Calculated properties

Within r2SCAN meta-GGA, D019 WCo3 (P63/mmc) is found to have a mean phonon frequency (W) of 138 cm-1 and a mean phonon frequency (Co) of 231 cm-1.

rock-salt LiBr (Fm-3m, No. 225) was studied in r2SCAN meta-GGA, where its mean phonon frequency (Li) equals 209 cm-1 and its mean phonon frequency (Br) equals 90 cm-1.

BaMnH9 (P6_3/mmc, No. 194) was studied in r2SCAN meta-GGA, where its mean phonon frequency (Ba) equals 77 cm-1, its mean phonon frequency (Mn) equals 291 cm-1 and its mean phonon frequency (H) equals 1111 cm-1.

MnPtSnO6 (P4_2nm, No. 102) was studied in r2SCAN+U, where its mean phonon frequency (Mn) equals 328 cm-1, its mean phonon frequency (Pt) equals 204 cm-1, its mean phonon frequency (Sn) equals 214 cm-1 and its mean phonon frequency (O) equals 489 cm-1.

CoAl2Cr3S8 (R3m, No. 160) was studied in r2SCAN meta-GGA, where its mean phonon frequency (Co) equals 165 cm-1, its mean phonon frequency (Al) equals 296 cm-1, its mean phonon frequency (Cr) equals 237 cm-1 and its mean phonon frequency (S) equals 277 cm-1.

InMoO4 (P2_1/c, No. 14) was studied in r2SCAN+U, where its mean phonon frequency (In) equals 166 cm-1, its mean phonon frequency (Mo) equals 255 cm-1 and its mean phonon frequency (O) equals 439 cm-1.

ordered In0.25Al0.75P (P-43m, No. 215) was studied in r2SCAN meta-GGA, where its mean phonon frequency (In) equals 128 cm-1, its mean phonon frequency (Al) equals 304 cm-1 and its mean phonon frequency (P) equals 302 cm-1.

IO2F (P212121) was studied in r2SCAN+rVV10, where its mean phonon frequency (I) equals 198 cm-1, its mean phonon frequency (O) equals 408 cm-1 and its mean phonon frequency (F) equals 282 cm-1.

Hf2ZrPt4Sb4 (I-42m, No. 121) was studied in r2SCAN meta-GGA, where its mean phonon frequency (Hf) equals 135 cm-1, its mean phonon frequency (Zr) equals 193 cm-1, its mean phonon frequency (Pt) equals 117 cm-1 and its mean phonon frequency (Sb) equals 144 cm-1.

ilmenite CdSnO3 (R-3, No. 148) was studied in r2SCAN meta-GGA, where its mean phonon frequency (Cd) equals 128 cm-1, its mean phonon frequency (Sn) equals 208 cm-1 and its mean phonon frequency (O) equals 434 cm-1.

Within r2SCAN meta-GGA, Sb2(PO4)3 (R-3, No. 148) is found to have a mean phonon frequency (Sb) of 208 cm-1, a mean phonon frequency (P) of 639 cm-1 and a mean phonon frequency (O) of 498 cm-1.

defect zinc-blende Si3P4 was studied in r2SCAN meta-GGA, where its mean phonon frequency (Si) equals 343 cm-1 and its mean phonon frequency (P) equals 293 cm-1.

Within r2SCAN meta-GGA, LaNiIn (P-62m, No. 189) is found to have a mean phonon frequency (La) of 93 cm-1, a mean phonon frequency (Ni) of 107 cm-1 and a mean phonon frequency (In) of 107 cm-1.

ordered Ba0.5Ca0.5As (P-6m2, No. 187) was studied in r2SCAN+rVV10, where its mean phonon frequency equals 132 cm-1, its Debye temperature of the mean phonon frequency equals 253 K, its widest phonon gap equals 29 cm-1, its zero point energy equals 24.5 meV/atom and its isochoric specific heat at 298 K equals 0.293 J/(g K).

Within r2SCAN+U, Cs2VF4 (I4/mmm, No. 139) is found to have a mean phonon frequency (Cs) of 73 cm-1, a mean phonon frequency (V) of 250 cm-1 and a mean phonon frequency (F) of 236 cm-1.

Within r2SCAN+rVV10, Sc4Te5Se (C2/m) is found to have a mean phonon frequency of 135 cm-1, a Debye temperature of the mean phonon frequency of 258 K, a widest phonon gap of 0 cm-1, a zero point energy of 25.0 meV/atom and an isochoric specific heat at 298 K of 0.267 J/(g K).